First-principles data

Q: What does HSE06 hybrid DFT give for a Mn_{Ti} center in antiferrodistortive TiSrO3 (spin state with total moment 3 μB for defect charge 0 and 4 μB for defect charge -1) (remark: the carrier changes its orbital on the way; depends on the cell's size; may include a distortion of the host itself; from an extrapolated curve; such barriers missed their lab check, and real ones can be far lower)?
A: The classical capture barrier from the configuration-coordinate curves (electron capture at charge 0) is 0.01 eV.

Task: estimate the r2SCAN + Landauer transport result for W occupying Al sites at a symmetric tilt boundary in CsCl-type RuAl (Σ = 5, boundary plane (210), tilt axis [001]) (0.84 at/nm² of solute) (remark: this method missed its lab check on pure metals' clean boundaries; the solute hardly binds there; the solute's site lies off the boundary plane; may not be converged).
Answer: specific resistance added to the clean boundary's 0.16 fΩ m², specific resistance 1.97 fΩ m², mean electron reflection probability 72.4 % and Landauer conductance per area 0.3683 ×10¹⁵ S/m²

Q: What does r2SCAN on r2SCAN+rVV10 geometries give for Re-doped 2H-MoS2 (P63/mmc) with 3.12% of Mo sites substituted (5.8×10²⁰ cm⁻³) (non-SOC calculation, bulk layered phase, ordered array of charge-neutral dopants, undoped lattice constants from r2SCAN+rVV10) (remark: not checked against measurements)?
A: The shift of the valence band edge on doping (aligned at the host's cores) is -0.027 eV, the spectral weight kept by the valence band edge is 99 %, the share of the valence band edge on Re is 1.7 %, the shift of the conduction band edge on doping (aligned at the host's cores) is -0.032 eV, the spectral weight kept by the conduction band edge is 88 % and the share of the conduction band edge on Re is 6.8 %.

Task: estimate the r2SCAN meta-GGA result for an O atom (bonded to 1 In and 3 Zn; 3.33 Å from the defect) at an O vacancy (charge 0; the missing O was bonded to 1 In and 2 Zn; nearest metals Zn at 1.4 Å, Zn at 1.7 Å, In at 1.9 Å, Zn at 3.4 Å and Zn at 3.5 Å) in a-InZnO (In:Zn = 1:1) (remark: such values missed their lab check; a learned potential made the glass; the sign means little, as η is near 1).
Answer: quadrupole coupling C_Q of ¹⁷O 2.69 MHz and field-gradient asymmetry η 0.96

Task: estimate the r2SCAN+rVV10//rev-vdW-DF2 result for the reaction IrCp(CO)* → Ir(Cp)* + CO* on Ir(100) (remark: this method puts whole depositions too far uphill; an adsorbate's ring lies on the surface, and has nearly left its metal).
Answer: reaction energy (each species adsorbed separately) -0.38 eV

Task: estimate the PBEsol on r2SCAN geometries result for a recoiling Ga atom in GaSb (F-43m) (bonded to 4 Sb, 144-atom cell at 0 K, kicked about 3° off [111], 3° from pointing at a bonded neighbour, on a line that passes 0.1 Å from the Sb atom 2.6 Å ahead, one trajectory after a recoil of 14.3 eV) (remark: not checked against measurements).
Answer: energy stored in the relaxed damage 3.17 eV

Q: What does ωB97X-D3(BJ) give for the gas-phase oxygen transfer Pt(acac)2 + N2O → PtO(acac)2 + N2 (acac: acetylacetonate)?
A: The activation entropy at 298 K and 1 bar (from separated reactants, singlet path) is -114.6 J/(mol K) and the zero-point contribution to the activation enthalpy (from separated reactants, singlet path) is -8.8 kJ/mol.

Task: estimate the r2SCAN meta-GGA result for a Ga atom (bonded to 4 O; 3.11 Å from the defect) at interstitial H (charge -1; as H on metal; nearest metals Zn at 1.6 Å, Zn at 1.8 Å, Ga at 3.1 Å, Ga at 3.2 Å and Zn at 3.3 Å) in a-GaZnO (Ga:Zn = 1:1) (remark: such values missed their lab check; a learned potential made the glass; usually not the lowest form at this charge).
Answer: quadrupole coupling C_Q of ⁷¹Ga 13.7 MHz and field-gradient asymmetry η 0.26

Q: What does HSE06 ΔSCF on r2SCAN+rVV10 geometries give for an O atom (in C7H9MgO3; bonded to 2 O) of the adsorbed product of the step O-Mg(EtCp)* + O3 → O-Mg(EtCpO3)* (earlier: Mg(EtCp)2 binds at O-H and loses EtCp as EtCpH) on α-cristobalite SiO2(101) with 4.9 single silanols per nm² (coverage 0.61 per nm²) (remark: not checked against measurements; the product may have lower forms; less sure, as electrons probably drifted into a level that the hole pulls down)?
A: The core-level O 1s binding-energy shift (relative to O bonded to 2 O in gaseous O3) is -8.35 eV.

Task: estimate the r2SCAN+rVV10//rev-vdW-DF2 result for the reaction CH3CHCHC(CH3)O* → CH3CCHC(CH3)O* + H* on Al/Cu-terminated η2-CuAl(001) (axes b < c < a) (remark: not checked against measurements).
Answer: reaction energy (each species adsorbed separately) 0.99 eV

Task: estimate the harmonic transition-state theory on optB88-vdW//rev-vdW-DF2 result for the elementary step HCOOH* → COOH* + H* on CH2CHCH2-covered Mo(321) with 2.7 preadsorbed CH2CHCH2 per nm² (in-plane cell area 1.11 nm²) (remark: the same calculation in rev-vdW-DF2 missed its lab check on clean surfaces' barriers; the barrier may be too high, as the path starts above the reactants' lowest state; any barrier to entering the layer is left out).
Answer: log10 of the reaction probability per collision from the gas (300 °C, if the layer doesn't block it) 0.0

Q: What does ωB97M-V/C-PCM//B3LYP-D4 give for the aqueous cleavage of the Ga-P bond of Ga(OH)2(H2O)-PH2 (a cluster model of GaP) by water (1 further explicit water, in pure water, hydrolysis) (remark: this method missed its lab check; in ωB97M-V/SMD it lies below a neighboring minimum, so is no barrier from that side; includes the metal's uptake of water; the metal may hold too few waters)?
A: The Gibbs energy of the second transition state relative to the separated reactants (Ga-P breaks, 25 °C) is 3.3 kJ/mol.

Q: What does ωB97X-D3(BJ) give for an intermediate of the gas-phase ligand exchange TiH3Cl + BH3 → TiH4 + BH2Cl (singlet, with both the old and the new bonds)?
A: The B-Cl distance (bond that the reaction forms) is 1.91 Å and the B-Cl Mayer bond order (bond that the reaction forms) is 0.86.

Task: estimate the HSE06 on r2SCAN geometries result for an O atom (bonded to 4 In; 3.13 Å from the defect) at an O vacancy (charge +2; the missing O was bonded to 3 In and 1 Ga; nearest metals In at 2.1 Å, Ga at 2.4 Å, In at 2.5 Å, In at 2.7 Å and Ga at 3.3 Å) in amorphous In-Ga oxide (In:Ga = 3:1) (remark: such values missed their lab check; a learned potential made the glass).
Answer: quadrupole coupling C_Q of ¹⁷O -3.14 MHz

Task: estimate the PBE0-D3(BJ)/SMD//B3LYP-D4 result for the aqueous cleavage of the Si-O bond of Si(OH)2-O in the ring Si(OH)2O(SiH2O)4 (a cluster model of SiO2) by H2F3⁻ (3 further explicit waters, etchant at 1 mol/L, associative path) (remark: this method missed its lab check).
Answer: Gibbs energy barrier at 25 °C (largest rise from the reactants or any minimum reached first) 44.1 kJ/mol and log10 of the Eyring rate per bond in s⁻¹ (25 °C, 1 mol/L of etchant) 5.1

Task: estimate the r2SCAN+rVV10 result for B-doped Mo(110)/bilayer graphene coincidence interface (most favourable site, one solute atom every 1.12 nm², surface cells coinciding 16:22, rotation angle 6.2°, graphene strained -0.1%/-2.6%) (remark: an idealized interface, with no sites tried inside the graphene).
Answer: shortest B-Mo distance from the solute 2.06 Å, Bader charge of the B solute -1.06 e and Voronoi volume of the B solute 10.3 Å³